ZrAlSb2 (Amm2) | PBEsol | volume 22.2 Å³ per atom
BaAs2 (P21/m), on the lattice of CaAs2 | r2SCAN (remark: doubtful: a control may not isolate what it is meant to, or may not be quite as described) | density of states within about 0.2 eV of the Fermi level 0.142 states/eV per atom